First-principles data

Zr2Ti4In3N3 in C2/c, No. 15 by r2SCAN => free-carrier plasma frequency 2.31 eV, √⟨v_F²⟩ 2.54 ×10⁵ m/s, interconnect figure of merit ρλ 25.3 ×10⁻¹⁶ Ω m², lowest free-carrier plasma energy 2.25 eV, largest principal plasma frequency 2.34 eV, ρ × λ (best axis) 24.0 ×10⁻¹⁶ Ω m²